one-shot HSE06 on r2SCAN+rVV10 orbitals and geometries run on vacuum-separated HfO2 (111) slab containing 3 cation layers and constructed from the monoclinic structure (space group P21/c), relaxed in-plane lattice parameters, as-cut surface areas, clean surfaces (remark: not checked against measurements; the k-mesh can miss a band edge) finished: mean electron affinity χ of the two faces, referenced to the bulk conduction band minimum = 2.35 eV